Calculated properties

formula & space group & system & functional & remark & result & expt. \\
\hline
SnGe$_2$C$_3$Si$_2$ & P1, no. 1 & - & GGA-PBEsol & - & mean atomic volume 14 Å^3/atom & - \\
NiCoAs & F$\bar{4}$3m, no. 216 & (110) slab, 7.6 Å slab & GGA-PBEsol & - & electronic DOS in a window of about ±0.2 eV centered on the Fermi energy 0.876 states/eV per atom & - \\
TiCr$_2$Ag$_2$Se$_6$ & P$\bar{3}$1m, no. 162 & (10$\bar{1}$0) slab, 16.3 Å slab & r²SCAN & - & ionisation energy 5.1 eV & - \\
Ga$_2$In$_2$AsSb$_3$ & P3m1, no. 156 & (11$\bar{2}$0) slab, 8.8 Å slab & GGA-PBEsol & - & surface energy γ 0.3 J m⁻² & - \\
Ni3Cd4 & I4/mmm & - & SOGGA & - & electronic DOS in a window of about ±0.4 eV centered on the Fermi energy 0.515 states/eV per atom & - \\
Sn$_2$AgLa$_8$ & C2/m, no. 12 & (100) slab, 9.4 Å slab & r2SCAN+rVV10 & - & electronic DOS in a window of about ±0.2 eV centered on the Fermi energy 0.898 states/eV per atom & - \\
NiSrH$_6$ & R$\bar{3}$m, no. 166 & (11$\bar{2}$0) slab, 7.0 Å slab & BEEF-vdW & - & electron affinity 3.9 eV & - \\
Pb$_2$ScNaO$_6$ & R3, no. 146 & - & DD-PBE0 & - & calculated largest spacing between adjacent energy levels near the Fermi level 2.213 eV; calculated electronic gap between occupied and empty levels 2.213 eV & - \\
Sn$_2$Mn$_3$ & - & (10$\bar{1}$1) thin film, ~9 Å thick, outermost Sn replaced by Ga & HSE & doubtful: the result may owe much to the strain of another method's geometry & electronic DOS in a window of about ±0.2 eV centered on the Fermi energy 0.473 states/eV per atom; spin polarization around the Fermi energy -30.91 %; maximum atom-resolved spin moment 3.820 Bohr magnetons & - \\
Ta3NbCo12 & P-6m2 & - & r²SCAN & - & electronic DOS in a window of about ±0.4 eV centered on the Fermi energy 0.871 states/eV per atom & - \\
Al$_3$MnZr$_3$Si$_2$ & P$\bar{6}$2m, no. 189 & neutral manganese antisite on the silicon site (Mn$_\text{Si}$), supercell size: 27 atoms, reference: pure elements & GGA-PBEsol & - & formation energy E$_f$ 1.8 eV & - \\
PdCu5 & Cmmm & - & GGA-PBEsol & - & electronic DOS in a window of about ±0.4 eV centered on the Fermi energy 0.314 states/eV per atom & - \\
GaNiPdMn & I$\bar{4}$m2, no. 119 & (100) slab, 9.5 Å slab & HSE & - & work function Φ 4.3 eV & - \\
SnGe$_2$Si$_3$N$_8$ & Imm2, no. 44 & substitutional carbon on the nitrogen site (C$_\text{N}$) (next to 2 Ge and 2 Si), on 1 of 16 sublattice sites & GGA-PBEsol & - & ΔE$_{sub}$ 3.4 eV & - \\
MgNi2Cu3 & R-3m & (0001) surface, 18.8 Å film & LDA & doubtful & electronic DOS in a window of about ±0.2 eV centered on the Fermi energy 0.690 states/eV per atom & - \\
Ga$_2$SiTe & I$\bar{4}$2d, no. 122 & - & GLLB-SC & - & hole eff. mass (directional harmonic avg.) 0.176 m_e & - \\
Ca$_2$Sr$_5$ & C2/m, no. 12 & neutral oxygen interstitial (O$_\text{i}$), cell size N$_{atoms}$ = 28 & HSE & - & electronic DOS in a window of about ±0.4 eV centered on the Fermi energy 0.960 states/eV per atom & - \\
Mo$_2$Nb & I4/mmm, no. 139 & (001) slab, 14.3 Å slab & GGA-PBEsol & - & work function Φ 4.0 eV & - \\
Ga3Al5N7P & P3m1 & Er substituting for Al (site 2 of 5), 1 in 15 & GGA-PBEsol & doubtful & net spin magnetization integrated over the cell 2.441 Bohr magnetons; maximum atom-resolved spin moment 2.580 Bohr magnetons & - \\
Pd$_7$Rh$_2$ & P$\bar{3}$1m, no. 162 & (10$\bar{1}$0) slab, 12.3 Å slab & GGA-PBEsol & - & electronic DOS in a window of about ±0.2 eV centered on the Fermi energy 2.082 states/eV per atom & - \\
Ni$_2$Ce & Fd$\bar{3}$m, no. 227 & - & HSE & - & electronic DOS in a window of about ±0.4 eV centered on the Fermi energy 1.108 states/eV per atom & - \\
Cd$_5$B$_3$O$_9$Cl & Cm, no. 8 & - & HSE & - & calculated largest spacing between adjacent energy levels near the Fermi level 3.578 eV; calculated electronic gap between occupied and empty levels 3.578 eV & - \\
Heusler HfNi2Al & Fm-3m & (110) surface, 6.4 Å film & HSE12s+SOC & - & calculated band-gap energy 0.0 eV & bulk HfNi2Al (Heusler, Fm-3m): band gap = 0 eV (a metal, no gap) \\
Y$_3$Si$_4$ & Cmcm, no. 63 & neutral native yttrium interstitial (Y$_\text{i}$), cell size N$_{atoms}$ = 28 & r²SCAN & - & electronic DOS in a window of about ±0.4 eV centered on the Fermi energy 0.399 states/eV per atom & - \\